{"formula": "4H-carborundum", "case": "(v_Si + C_Si) complex, 4H polytype, charge -3, spin 1/2, on the hexagonal site of Si and the quasi-cubic site of Si, about Cs symmetry, nucleus: C with 1 C at 1.69 Å and 3 Si at 1.92 to 1.95 Å, 2.74 Å from the atom with the most spin", "xc": "DD-PBE0 on HSE06 geometries", "¹³C Fermi contact term a [MHz]": 20.9, "¹³C anisotropic hyperfine parameter b (A∥ = a + 2b) [MHz]": 4.48, "spin density integrated over the atom's Voronoi cell [electrons]": 0.041}